[TM] Sc4TiCd5 (space group P4/mmm): ΔHf = -0.21 eV/atom